DFT results

rhombohedral S1 Sc4 [R-3m]
functional: hybrid DFT (HSE06)
remark: without LO-TO splitting
highest-frequency Γ mode without LO–TO splitting: 340 cm⁻¹

tetragonal Pb7 Pd5 [I4mm]
functional: r²SCAN+rVV10
volume per atom: 22.8 Å3/atom

cubic Ir1 Mn3 [Pm-3n]
functional: r²SCAN-L
remark: not the ground state
total magnetic moment per atom: 1.47 Bohr magnetons per atom

tetragonal Si4 Ta1 Zr5 [P4/m]
functional: DFT (r2SCAN)
volume per atom: 18.2 Å3/atom

cubic Au1 Fe4 Zr1 [F-43m]
functional: DFT (LDA)
ΔE_f: -0.25 eV atom⁻¹

tetragonal Pt2 Sn1 Sr1 Zn1 [I-4m2]
functional: DFT (PBEsol)
volume per atom: 21.0 Å3/atom

trigonal Be1 Cd2 Te3 [P3m1], +2.4% biaxial strain in the (0001) plane
functional: DFT (PBEsol)
remark: without LO-TO splitting
highest-frequency Γ mode without LO–TO splitting: 470 cm⁻¹

cubic Ga1 Mn2 Ti1 [Fm-3m], +2.4% biaxial strain in the (001) plane
functional: MACE-MPA-0 (machine-learned potential)
strain-induced change in total energy: 8.085 meV atom⁻¹
half-trace of the in-plane stress tensor (compression negative): 3.848 GPa